Calculated properties

SiF4/PtSi(011) (b < a < c setting, Si-terminated) with 10.1 Si/nm² preadsorbed, 1.58 nm² cell; RPBE//rev-vdW-DF2 (remark: the same calculation in rev-vdW-DF2 missed its lab check on clean surfaces); adsorption energy (negative if bound) 0.10 eV; change in adsorption energy from the clean surface (positive if weaker) 0.00 eV
SiH2Cl2 on Si(111) terminated by one OH group per surface Si atom, coverage 0.87 per nm², intact; HSE06-D3//r²SCAN+rVV10 (remark: not checked against measurements; an idealized termination); adsorption energy (negative if bound) -0.47 eV
Ru(acac)3 adsorbed on Al-terminated RuAl(100) precovered with 1.9 CH3CH(CH2)CH3 per nm², 1.61 nm² cell, acac: acetylacetonate; rev-vdW-DF2 (remark: this method missed its lab check on clean surfaces); adsorption energy (negative if bound) -3.66 eV; change in adsorption energy from the clean surface (positive if weaker) -0.18 eV
atomic I adsorbed on Al-terminated θ-CuAl2(001) precovered with 6.8 CH3 per nm², 1.46 nm² cell; rev-vdW-DF2 (remark: this method missed its lab check on clean surfaces; the surface itself rearranges; the layer rearranges into a higher form than its reference, and a lower one may exist); adsorption energy (negative if bound) -2.42 eV; change in adsorption energy from the clean surface (positive if weaker) 0.43 eV
Ir(C2H4)2(C5H7O2) on Al-precovered Ir(211) (4.4 Al per nm²), 1.82 nm² cell, acac: acetylacetonate; RPBE//rev-vdW-DF2 (remark: the same calculation in rev-vdW-DF2 missed its lab check on clean surfaces; an adsorbed state may be short-lived); adsorption energy (negative if bound) -0.95 eV
WF6 on fluorinated α-Al2O3(0001) with 5.1 nm⁻² terminal F and 5.1 nm⁻² bridging F, coverage 0.73 per nm², intact; ωB97M-V//r²SCAN+rVV10 (remark: not checked against measurements); adsorption energy (negative if bound) -0.65 eV
ZrCl4 on fluorinated bixbyite In2O3(111) (10.1 F/nm²), coverage 0.56 per nm², intact; r²SCAN+rVV10 (remark: not checked against measurements; one of several forms of this termination; a bond of the surface opens); adsorption energy (negative if bound) -2.52 eV
SiF4 adsorbed on CsCl-type RuSi(110), Ru/Si termination, Cl precoverage 3.1 nm⁻², 0.97 nm² cell; RPBE//rev-vdW-DF2 (remark: the same calculation in rev-vdW-DF2 missed its lab check on clean surfaces); adsorption energy (negative if bound) 0.11 eV; change in adsorption energy from the clean surface (positive if weaker) 0.01 eV
IrF6/IrSi(011) (b < a < c setting, Si-terminated) with 7.6 Si/nm² preadsorbed, 1.57 nm² cell; optB88-vdW//rev-vdW-DF2 (remark: the same calculation in rev-vdW-DF2 missed its lab check on clean surfaces; the surface itself rearranges; an adsorbed state may be short-lived; it may split as it lands); adsorption energy (negative if bound) -6.20 eV
Zn atom adsorbed on Rh(111) at a Zn precoverage of 15.9 nm⁻², 1.57 nm² cell; RPBE//rev-vdW-DF2 (remark: the same calculation in rev-vdW-DF2 missed its lab check on clean surfaces); adsorption energy (negative if bound) -0.06 eV
NiCp(NO) adsorbed on Al/Ni-terminated NiAl(110) precovered with 12.8 Al per nm², 0.94 nm² cell; r²SCAN+rVV10//rev-vdW-DF2 (remark: the same calculation in rev-vdW-DF2 missed its lab check on clean surfaces; the surface itself rearranges); adsorption energy (negative if bound) -3.45 eV
adsorbed O2 on a bare β-Si3N4 (10-10) surface, coverage 0.76 per nm², intact; rev-vdW-DF2//r²SCAN+rVV10 (remark: not checked against measurements; a bond of the surface opens); adsorption energy (negative if bound) -4.29 eV
WOF4 adsorbed on Si-terminated tetragonal WSi2(112) precovered with 6.4 Cl per nm², 1.24 nm² cell; RPBE//rev-vdW-DF2 (remark: the same calculation in rev-vdW-DF2 missed its lab check on clean surfaces; the surface itself rearranges; the layer has a lower arrangement that the search missed; may include a further rebuilding of the surface); adsorption energy (negative if bound) 0.27 eV
Si2H6/InP(110) adsorption system with a bare substrate, coverage 0.68 per nm², intact; rev-vdW-DF2//r²SCAN+rVV10 (remark: the same calculation in r2SCAN+rVV10 missed its lab check); adsorption energy (negative if bound) -0.54 eV
Ta(NtBu)(NEt2)3 adsorbed on bare Si0.5Ge0.5(100), with buckled dimers (p(2×2)), coverage 0.41 per nm², intact; HSE06-D3//r²SCAN+rVV10 (remark: the same calculation in r2SCAN+rVV10 missed its lab check; partly dissociated, with a bond stretched by over 18%; one random arrangement of the alloy); adsorption energy (negative if bound) -2.86 eV
SiH3CH3/Si-terminated TaSi2(10-12) with an Br precoverage of 7.9 nm⁻², 1.53 nm² cell; optB88-vdW//rev-vdW-DF2 (remark: the same calculation in rev-vdW-DF2 missed its lab check on clean surfaces; the surface itself rearranges; an adsorbed state may be short-lived; the layer has a lower arrangement that the search missed; may include a further rebuilding of the surface); adsorption energy (negative if bound) -0.36 eV
SiH2Cl2* on Co/Si-terminated CoSi(100) precovered with 3.4 CO/nm², 1.17 nm² cell; optB88-vdW//rev-vdW-DF2 (remark: the same calculation in rev-vdW-DF2 missed its lab check on clean surfaces); adsorption energy (negative if bound) -1.72 eV
W(NtBu)2(NMe2)2 adsorbed on a free monolayer of WSe2, coverage 0.66 per nm², intact; r²SCAN+rVV10 (remark: not checked against measurements); adsorption energy (negative if bound) -0.83 eV
AlH2(CH3O) adsorbed on Al-terminated D023-ZrAl3(110); rev-vdW-DF2 (remark: this method missed its lab check); adsorption energy (negative if bound) -2.51 eV; formation energy (against Al(s), CH4(g), H2O(g) and H2(g)) -1.26 eV
HCl on the (0001) surface of ruthenium precovered with 9.8 oxygen atoms per nm², 1.02 nm² cell; optB88-vdW//rev-vdW-DF2 (remark: the same calculation in rev-vdW-DF2 missed its lab check on clean surfaces); adsorption energy (negative if bound) -0.65 eV
Co(Me-amd)2 adsorbed on Si-terminated CoSi2(111) precovered with 8.1 H per nm², 1.49 nm² cell, Me-amd: N,N'-dimethylacetamidinate; optB88-vdW//rev-vdW-DF2 (remark: the same calculation in rev-vdW-DF2 missed its lab check on clean surfaces; it may split as it lands; the layer has a lower arrangement that the search missed); adsorption energy (negative if bound) -4.50 eV
Si(OEt)4 adsorbed on bare Ta(110), coverage 0.81 per nm², intact; r²SCAN+rVV10 (remark: this method missed its lab check; at best metastable, as a reacted form is lower in r2SCAN+rVV10); adsorption energy (negative if bound) -2.62 eV
SiH2Cl2 on TiN(111) covered by a full layer of F at the positions the next N atoms would take, coverage 1.08 per nm², intact; r²SCAN+rVV10 (remark: not checked against measurements; an idealized termination); adsorption energy (negative if bound) -0.32 eV
AlHMe2 adsorbed on bare monoclinic ZrO2(-111), coverage 0.75 per nm², intact; r²SCAN+rVV10 (remark: not checked against measurements; counts from the monomer, though the vapour can be largely dimers); adsorption energy (negative if bound) -2.68 eV
Al(CH3)2Cl adsorbed on Al/Rh-terminated RhAl(110) precovered with 3.0 CH2CHCH2 per nm², 1.01 nm² cell; r²SCAN+rVV10//rev-vdW-DF2 (remark: the same calculation in rev-vdW-DF2 missed its lab check on clean surfaces); adsorption energy (negative if bound) -1.72 eV; change in adsorption energy from the clean surface (positive if weaker) 0.14 eV
N2H4 adsorbed on C6H6-precovered Mo(110) with 1.7 C6H6 per nm², 1.75 nm² cell; RPBE//rev-vdW-DF2 (remark: the same calculation in rev-vdW-DF2 missed its lab check on clean surfaces); adsorption energy (negative if bound) -0.41 eV
SiH4 adsorbate on delta-Ni2Si(100) indexed with b < a < c, Ni termination, precovered with CO at 5.7 nm⁻², 1.05 nm² cell; rev-vdW-DF2 (remark: this method missed its lab check on clean surfaces; the layer rearranges into a higher form than its reference, and a lower one may exist; it may split as it lands); adsorption energy (negative if bound) -1.33 eV; change in adsorption energy from the clean surface (positive if weaker) 0.37 eV
AlI3 adsorbed on Al-terminated Al3Ta(110) precovered with 17.2 Al per nm², 1.4 nm² cell; rev-vdW-DF2 (remark: this method missed its lab check on clean surfaces); adsorption energy (negative if bound) -1.58 eV; change in adsorption energy from the clean surface (positive if weaker) 1.09 eV
H2O2 adsorbed on bare In0.5Ga0.5As(110), coverage 0.69 per nm², intact; ωB97M-V//r²SCAN+rVV10 (remark: the same calculation in r2SCAN+rVV10 missed its lab check; the alloy is an ordered stand-in; at best metastable, as a reacted form is lower in r2SCAN+rVV10); adsorption energy (negative if bound) -0.83 eV
SiH3N(CH3)2 on the Si-terminated (111) facet of TiSi2 (C54 structure) after preadsorption of 8.8 CH3 per nm², 1.36 nm² cell; optB88-vdW//rev-vdW-DF2 (remark: the same calculation in rev-vdW-DF2 missed its lab check on clean surfaces; the surface itself rearranges; an adsorbed state may be short-lived; it may split as it lands; may include a further rebuilding of the surface); adsorption energy (negative if bound) -0.48 eV
InMe3 adsorbed on 4H-SiC(000-1), with one H on each top C atom, coverage 1.02 per nm², intact; ωB97M-V//r²SCAN+rVV10 (remark: not checked against measurements); adsorption energy (negative if bound) -0.59 eV
WF6 adsorbate on an AlN(10-10) slab whose top Al each carry one F and whose top N each carry one H, coverage 1.08 per nm², intact; HSE06-D3//r²SCAN+rVV10 (remark: not checked against measurements); adsorption energy (negative if bound) -0.51 eV